Compound, Space group, System, Method, Remark, Result
disilicon dinitride oxide (Si2N2O), Cmc21, "brittle cleavage parallel to the (100) crystallographic plane, sinoite structure, axes c < b < a, cut through an atomic plane whose atoms are shared between the two sides, O-terminated on both", PBEsol on rescaled r²SCAN geometries, "not checked against measurements; may be of another magnetic state; may depend on the slab's thickness; the clean faces are a reconstruction, which may need heat to form; the slab may have begun to change phase, so it may depend on the thickness", work of cleavage into two relaxed (1×1) surfaces 4.08 J m-2
tantalum(III) nitride (TaN), P-6m2, "brittle cleavage parallel to the (01-12) crystallographic plane, WC prototype, cleavage through the 0.42 Å interlayer gap, complementary N and Ta terminations", PBEsol on rescaled r²SCAN geometries, not checked against measurements, work of cleavage into two relaxed (1×1) surfaces 6.95 J m-2; ideal work of separation W_sep to create two unrelaxed surfaces 8.91 J m-2; maximum traction under rigid separation (estimated at the r2SCAN peak-traction opening) 71.6 GPa
lithium fluoride (LiF), Fm-3m, "brittle cleavage parallel to the (211) crystallographic plane, stepped cut, 5.64 × 6.91 Å cell", HSE06 on r²SCAN geometries, "not checked against measurements; the clean faces are a reconstruction, which may need heat to form", relaxed work of separation W_sep for the lowest-energy structure found with r2SCAN (both surfaces combined) 1.348 J m-2
elemental iron (Fe), Im-3m, "brittle cleavage on a (110) plane containing an interstitial hydrogen layer, 1 H per 4 primitive in-plane unit cells (planar density 4.55 × 10¹⁴ cm⁻²), electrically neutral cell, fracture plane between layers initially 1.97 Å apart", DFT-PBEsol, not checked against measurements, relaxed W_sep (total for the two surfaces) 5.11 J m-2
titanium trialuminide (TiAl3), I4/mmm, "brittle cleavage parallel to the (001) crystallographic plane, D0₂₂, cleaved between planes 2.14 Å apart, Al-terminated on one face and Ti+Al-terminated on the other", RPBE on rescaled r²SCAN geometries, not checked against measurements, work of cleavage into two relaxed (1×1) surfaces 3.36 J m-2
TiSi2, Cmcm, "cleavage on the (010) plane, C49 structure, axes a < c < b, cut between atomic planes 1.57 Å apart, with Si outermost on both sides", DFT-r2SCAN, not checked against measurements, work of cleavage into two relaxed (1×1) surfaces 3.62 J m-2; ideal work of separation W_sep to create two unrelaxed surfaces 3.70 J m-2; peak tensile stress in unrelaxed cleavage 28.8 GPa; opening displacement at peak traction 0.55 Å; rigid separation energy per cut bond 0.48 eV
titanium monosilicide (TiSi), Pnma, "brittle cleavage parallel to the (001) crystallographic plane, isotypic with FeB, axes ordered b < c < a, fracture between layers 1.28 Å apart, Ti exposed on both fracture faces", RPBE on rescaled r²SCAN geometries, not checked against measurements, work of cleavage into two relaxed (1×1) surfaces 3.47 J m-2; ideal work of separation W_sep to create two unrelaxed surfaces 3.84 J m-2; maximum traction under rigid separation (estimated at the r2SCAN peak-traction opening) 29.4 GPa
tungsten monocarbide (WC), P-6m2, "brittle cleavage parallel to the (01-12) crystallographic plane, isostructural with WC, separated along a stepped surface, in-plane cell edges 5.79 and 5.82 Å", PBEsol on rescaled r²SCAN geometries, not checked against measurements; may be of another magnetic state, relaxed work of separation W_sep for the lowest-energy structure found with r2SCAN (both surfaces combined) 8.49 J m-2
Rh, Fm-3m, "cleavage through a sheet of Cr on Rh sites in the (111) plane, 4.0 Cr per nm² or 1 per 4 primitive cells of the plane, neutral cell, cut between atomic planes 2.19 Å apart", RPBE on rescaled r²SCAN geometries, not checked against measurements, relaxed W_sep (total for the two surfaces) 3.81 J m-2
elemental magnesium (Mg), P63/mmc, "brittle cleavage parallel to the (11-20) crystallographic plane, cleaved between atomic layers spaced 1.59 Å apart", PBEsol on rescaled r²SCAN geometries, not checked against measurements, work of cleavage into two relaxed (1×1) surfaces 1.642 J m-2; ideal work of separation W_sep to create two unrelaxed surfaces 1.658 J m-2; maximum traction under rigid separation (estimated at the r2SCAN peak-traction opening) 7.60 GPa